According to MVS, W₂S (C2/m, #12) has an average DOS within approximately ±0.4 eV of the Fermi level of 0.462 states/eV per atom.
At the r²SCAN level, NbO₂ (Pa3̄, #205) shows a density of 6.430 g/cc, an average nearest-neighbor distance of 2.065 Å, a lattice parameter a of 5.053 Å and a ⟨d⟩ from the Nb site to its 6 NNs of 2.065 Å. As measured, NbO2 (I41/a) has a density of 5.9 g/cm³ (X-ray).
According to GGA-PBEsol, Fe5Al4Ge (P4/mmm) has an elastic stiffness coefficient c13 of 141.8 GPa, an elastic stiffness coefficient c33 of 297.9 GPa, an elastic stiffness coefficient c44 of 143.0 GPa, a largest local magnetic moment (spin contribution) of 0.785 μB, a polycrystalline Poisson's ratio ν (Hill average) of 0.259 and a longitudinal sound velocity v_l (polycrystalline) of 7.218 km s⁻¹.
According to r2SCANh, GdS₂ (P2₁/c, #14) has a total magnetic moment per atom of 2.33 μB/atom.
According to PET-OMat-S (machine-learned potential), Al₂Pt₂CoCrTi₂ (Pmmm, #47) (+0.75% uniaxial strain parallel to [100]) has a volume of 14.2 Å³ per atom.
At the MACE-MPA-0 (machine-learned potential) level, chalcopyrite InLiSe₂ shows a volume of 26.9 Å³ per atom.
According to HSE, Ag3Cu3Sn2 (Pmmm) has a volume of 16.9 Å³ per atom.
According to SCAN+rVV10, PtSrO₃ (Cmcm, #63) has a volume of 12.3 Å³ per atom.